Simulation summary

CH3C(CH2)CH3 adsorbed on Si-terminated tetragonal MoSi2(112) by rev-vdW-DF2 => change in zero-point energy upon adsorption 0.04 eV, net adsorbate charge (Bader partitioning of the electron density) -1.14 e, work function change upon adsorption at one adsorbate per 1.24 nm² -0.27 eV, harmonic ν$_{max}$ of the adsorbate 2997 1/cm
AlN, point defect Mn$_\text{Al}$, charge state -1, 5 unpaired electrons, free-carrier scattering neglected, directionally averaged by HSE06 (partly with r2SCAN force constants) + T-matrix and Boltzmann transport (remark: the same calculation in r2SCAN missed its lab check on dopants that give free carriers; the defect's scattering is probably a little low; leaves out scattering by the defect's spin or reorientation) => threshold defect concentration (10% decrease in lattice thermal conductivity κ$_{lat}$, 300 K) 5.6e+18 per cm³, threshold defect concentration (50% decrease in lattice thermal conductivity κ$_{lat}$, 300 K) 1e+20 per cm³
monoclinic HfO$_{2}$ (space group P2$_{1}$/c, no. 14), point defect H$_\text{i}$, q = -1, w/o free-carrier scattering, directional avg. by HSE06 (partly with r2SCAN force constants) + T-matrix and Boltzmann transport (remark: the same calculation in r2SCAN missed its lab check on dopants that give free carriers; the defect's scattering is probably a little low; the host's anharmonic force constants fit less well than usual) => threshold defect concentration (10% decrease in lattice thermal conductivity κ$_{lat}$, 300 K) 6.9e+19 per cm³
polar Pca2₁ ZrO$_{2}$ containing Co on 6.25% of cation sites together with compensating O-site vacancies on 3.12% of O sites, mechanically free, single SQS configuration Zr$_{30}$Co$_{2}$O$_{62}$, uniform polarization flip, spacer layers turn polar and polar layers turn into spacers by LDA (remark: the same calculation in r2SCAN+rVV10 missed its lab check; real films switch at far lower fields) => intrinsic coercive field from the maximum slope of the switching path, forward 11.2 MV/cm, intrinsic coercive field from the maximum slope of the switching path, backward 6.0 MV/cm
α-cristobalite SiO2(101) with 2.4 OSiMe3 and 2.4 OH per nm², C atom (in a molecule with no bond to the surface; bonded to H and 2 C; one of 5 alike) of intact adsorbed aniline, coverage 0.61 per nm² by PBEsol ΔSCF on r2SCAN+rVV10 geometries (remark: its lab check passed, but had no case like this; one of several forms of this termination) => C 1s binding energy (referenced to the vacuum level of the adsorbate-free surface, calibrated to one measured line) 289.15 eV
SnPd$_{2}$Li (space group Fm-3m, no. 225) by LAK (remark: not checked against measurements; the lattice has imaginary phonons at 295 K in one or more functionals) => A$_{FS}$ (sum of spin-up and spin-down) 37.0 Å⁻², v$_{F}$ (Fermi-surface average) 10.0 ×10⁵ m/s, density of states at the Fermi level 0.363 states/(eV atom)
O vacancy in the vicinity of the a-InGa$_{3}$Zn$_{2}$O$_{8}$/a-HfO$_{2}$ interface, 5.5 Å into the amorphous HfO2 from interface 2, total charge 0, reaction: the O vacancy + H2 → 2 H on its cations by HSE06 (remark: one path at one site in one model; the start was held apart, and is no minimum; the H2 is bound to the site; may include a change elsewhere in the stack; the path dips below its start; not checked against measurements) => relative energy of the initial state (zero: separated neutral site and H$_{2}$ gas molecule) 0.81 eV
amorphous InGaZnO4, O atom (bonded to 1 In, 1 Ga and 1 Zn; 3.04 Å from the defect) at an O vacancy (charge +2; the missing O was bonded to 2 In and 1 Ga; nearest metals In at 2.3 Å, In at 2.5 Å, Ga at 3.0 Å, In at 3.2 Å and Ga at 3.4 Å) by r²SCAN (remark: such values missed their lab check; a learned potential made the glass) => ¹⁷O quadrupolar coupling constant C_Q 5.03 MHz, quadrupolar asymmetry 0.64
Si(100)-(2×1), with one NH2 and one H on each dimer, and every NH2 on the same side of the row, band of the Si-H stretch of SiH bonded to three Si (3 modes per cell) at the reacting site after the step N-H* + HfCl4 → N-HfCl3* + HCl, 1.2 nm² cell by r2SCAN+rVV10 (remark: not checked against measurements; this method's intensities are noisy on Si and Ge, and weak ones by twofold or more; the product may have lower forms) => I$_{IR}$ per cell (E ⊥ surface) 28 km/mol
CoSi2, (553) surface, fluorite structure, unreconstructed, terrace ending in a whole Si-Co-Si layer, vicinal to (111), lowest-energy edge termination in PBEsol at midway chemical potentials, whose least coordinated atom is Co with 6 neighbours, stoichiometric by RPBE on rescaled PBEsol geometries (remark: not checked against measurements) => WF 4.9 eV
reaction Ru(Me-amd)2(CO)2* + O* → Ru(Me-amd)2(CO)* + CO2* on Ru(10-11), Me-amd: N,N'-dimethylacetamidinate by r2SCAN+rVV10//rev-vdW-DF2 (remark: this method puts whole depositions too far uphill) => ΔE of reaction with adsorbates at infinite separation 0.27 eV
O adatoms on the Si-terminated (011) surface of PtSi (axes b < a < c), 1.58 nm² surface supercell by optB88-vdW//rev-vdW-DF2 (remark: not checked against measurements; the surface itself rearranges; lies above a mixture of thinner and denser layers in rev-vdW-DF2) => mean energy of formation per adsorbate from O$_{2}$(g) at 2.5 per nm² -2.80 eV
Mo (space group Im-3m, no. 229), freestanding 2.9-nm-thick (110)-oriented thin film, 13 ML, T = 300 K, I ∥ [1-1-1], atomic-sphere projection by r²SCAN => proportion of the total ballistic conductance G$_{bal}$ in atomic plane 7, counting from the top 7.0 %
surface-bound NH on the mixed Al/Ni-terminated (110) plane of NiAl, 0.94 nm² surface supercell by rev-vdW-DF2 => eΦ at an adsorbate coverage of 1.1 per nm² 4.58 eV, Δq$_{Bader}$ per adsorbate (mean, negative for electron gain) at 1.1 nm⁻² -1.36 e, eΦ at an adsorbate coverage of 6.4 per nm² 3.47 eV, Δq$_{Bader}$ per adsorbate (mean, negative for electron gain) at 6.4 nm⁻² -1.39 e, eΦ at an adsorbate coverage of 8.5 per nm² 3.23 eV, Δq$_{Bader}$ per adsorbate (mean, negative for electron gain) at 8.5 nm⁻² -1.40 e
reaction of Ti(CH$_{3}$CH(CH$_{3}$)O)(NH$_{2}$)* with H* to form Ti(NH$_{2}$)* and CH$_{3}$CH(CH$_{3}$)OH* on N/Ti-terminated TiN(100) by r2SCAN+rVV10//rev-vdW-DF2 (remark: the same calculation in rev-vdW-DF2 missed its lab check) => ΔE‡ from the separately adsorbed reactants 2.55 eV
first transition state in the aqueous cleavage of the Si-O bond of SiF2-O in the ring SiF2O(SiH2O)2 (a cluster model of strained SiO2) by OH⁻, 3 further explicit waters, etchant at 1 mol/L, associative path; at this point: Si-O forms and H transfer by ωB97M-V/SMD//B3LYP-D4 => Wiberg index of the scissile Si–O bond to the leaving group 0.76, net atomic charge of the silicon centre from intrinsic atomic orbitals 2.05 e, charge of the departing O atom in the intrinsic atomic orbital basis -1.02 e, Wiberg bond index of the forming Si–O bond 0.05
monoclinic ZrO$_{2}$ (space group P2$_{1}$/c, no. 14), point defect Os$_\text{Zr}$, net magnetization 2 μB (q = 0), 1 μB (q = -1) by HISS (remark: such values missed their lab check) => vertical photoluminescence energy for electron capture at charge 0 1.11 eV, vertical excitation energy from the defect level to the CBM, initial charge state -1 2.98 eV
Rh_5 on single-layer MoS$_{2}$, most stable structure located, not reacted with the substrate by rev-vdW-DF2 (remark: the same calculation in r2SCAN+rVV10 missed its lab check) => island binding energy per atom with respect to well-separated adatoms (> 0 if bound) 0.74 eV, binding energy of one atom to the rest of the adsorbed cluster, relative to an isolated adatom (positive if bound) 0.93 eV, energy per atom relative to the bulk metal 2.10 eV, cohesive energy per atom of the adsorbed cluster, including its bonding to the surface, vs. free atoms (positive = bound) 4.01 eV
the fcc Rh(111) / 15 atomic planes of Ta-terminated rock-salt TaN(111) / fcc Rh(111) junction, listed from the bottom up, matched at 4:3:4 surface cells, strained by up to 0.1%, each crystal's close-packed rows turned from the last one's by 30° then 30°, the two leads twinned by LAK + Landauer transport (remark: the same calculation in r2SCAN missed its lab check on sharp joins of pure metals; an idealized interface; a lower structure may exist) => specific resistance (resistance × area) 1.94 fΩ m², average electron reflection coefficient 81.2 %, Landauer G/A 0.4180 ×10¹⁵ S/m²
reaction Co(EtCp)2* → Co(cyclo[C(CHCH3)CHCHCHCH])(EtCp)* + H* on Co(0001) by RPBE//rev-vdW-DF2 (remark: the top lies below the separated reactants or products) => apparent activation energy relative to the gas-phase reactant 1.27 eV
Al3Sc (space group Pm-3m), Pd on Sc's site by r²SCAN => QTAIM atomic charge q(Pd) -2.25 e, local magnetic moment on Pd 0.0 μB, trace of the relaxation volume tensor -1.3 Å3, shortest Pd-Al interatomic distance 2.51 angstrom
antipolar Pbca phase of ZrO$_{2}$ with Al substituted on 18.8% of the cation sites and 4.69% of the O sites vacant for charge compensation, cell and ions relaxed to zero stress, single Zr$_{26}$Al$_{6}$O$_{61}$ SQS cell by r²SCAN (remark: not checked against measurements) => short lattice constant of the pseudocubic cell 5.013 angstrom, intermediate pseudocubic lattice constant 5.049 angstrom, longest pseudocubic axis 5.176 angstrom
beta-TiCl$_{3}$ by optB88-vdW//rev-vdW-DF2 (remark: not checked against measurements; has imaginary modes; open d shells are described poorly without a U) => Gibbs energy of formation, harmonic approximation, 200 °C, Cl$_{2}$ pressure 1 bar, from solid Ti -1.582 eV per atom, Gibbs energy of formation, harmonic approximation, 300 °C, Cl$_{2}$ pressure 1 bar, from solid Ti -1.525 eV per atom, Gibbs energy of formation, harmonic approximation, 400 °C, Cl$_{2}$ pressure 1 bar, from solid Ti -1.469 eV per atom
Bi (space group R-3m, no. 166), mode I cleavage on (01-12), A7 structure, cleaved between atomic layers separated by 3.07 Å by PBEsol on rescaled r2SCAN geometries (remark: not checked against measurements; may depend on the slab's thickness) => relaxed cleavage energy (sum over both faces, 1×1 cell) 0.668 J/m2